Compound	Space group	System	Functional	Remark	Result
K2Cd2STeSe	Cm	-	PBEsol	-	effective mass of electrons 0.19 m0
ordered In0.4Al0.6P	R3m	-	SevenNet-l3i5+D3(BJ) (machine-learned potential)	-	elastic stiffness c44 27.95 GPa; Hill-averaged Poisson ratio 0.292; estimated Vickers hardness (empirical correlation) 5.163 GPa; polycrystalline longitudinal sound velocity 5.766 km s⁻¹; v_t (polycrystal) 3.127 km s⁻¹; Θ_D (elastic) 370.1 K
ordered AlP0.4As0.6	I-4m2	-	HLE17	-	threshold energy for strong absorption (10 per micrometer) 3.548 eV; R at 589 nm 23.59 %; refractive index at a wavelength of 589 nm 2.889; k at 589 nm 0.000; refractive index at a wavelength of 193 nm 1.819; k at 193 nm 2.795
Zr5Se6Te4	P-3m1	+0.5% biaxial strain in the (0001) plane	rVV10	-	cell volume per atom 28.3 Å³/atom
Co3Ni3Sn2	Pm	-	PBEsol	-	formation energy from the elements -0.05 eV per atom
LaAgSeSO8	P3m1	biaxial ε_∥ = +2.4%, (0001) plane	HSEsol	-	computed E_g 4.72 eV
ordered Cd0.625Hg0.375S	P3m1	ε_biax = +1.6% in the (11-20) plane, all other strains zero	HSE06	-	computed E_g 1.14 eV
C4H9N7	P2_1/m	-	HSE06+D3(BJ)	doubtful	m_h* (harmonic average over directions) 6.168 m0
Li3NbS2Se2	Cmm2	biaxial ε_∥ = -1.6%, (100) plane	PBEsol	-	elastic strain energy 1.124 meV atom⁻¹; ⟨σ_∥⟩ (tension positive) -0.331 GPa
TaSn3S8	P-3m1	-	HSE03	-	computed E_g 0.00 eV
ordered Ta0.625Nb0.375	Im-3m	-	r2SCAN-L	doubtful	N(E) within ~0.2 eV of E_F 1.504 states/eV per atom
CaZnSi	P63/mmc	-1.5% biaxial strain in the (0001) plane	PBEsol	-	cell volume per atom 20.2 Å³/atom
chalcopyrite AgAlSe2	-	biaxial ε_∥ = +0.5%, (001) plane	HSE06	-	strain perpendicular to the (001) plane -0.714 %
Pt2MnGa	Fm-3m	-	r2SCAN	-	cell volume per atom 14.8 Å³/atom
Sc2O3	P-3m1	-	r2SCAN	-	E − E(R-3c) 91.02 meV atom⁻¹
RuRhCo6	Pmm2	ε_biax = +2% in the (001) plane, all other strains zero	PBEsol	-	mean NN distance 2.485 angstrom; d_min(Rh–first shell) 2.557 angstrom; maximum distance from Rh to its first-shell neighbors 2.601 angstrom